Calculated properties

GGA-PBEsol run on Pb4SSe2Te (space group Cmmm) finished: average volume per atom = 28.9 Å3/atom
r2SCAN+rVV10 run on WGeSi (space group #43) finished: average volume per atom = 14.1 Å3/atom
r2SCAN+SOC run on Mo5W (space group #65) finished: average volume per atom = 15.7 Å3/atom
r²SCAN run on CdGe2 (space group #166) finished: average volume per atom = 22.5 Å3/atom
HSE run on Zr3Ti3Si2P (space group #189) finished: average volume per atom = 17.0 Å3/atom
GGA-PBEsol run on LiBa2CuBi2 (space group #187) finished: average volume per atom = 30.7 Å3/atom
LDA run on Ga3P2Sb (space group I-4m2), at 6 GPa finished: average volume per atom = 21.0 Å3/atom
MS-B86bl run on Ba2IrZnO6 (space group #225) (remark: not the ground state) finished: average volume per atom = 13.6 Å3/atom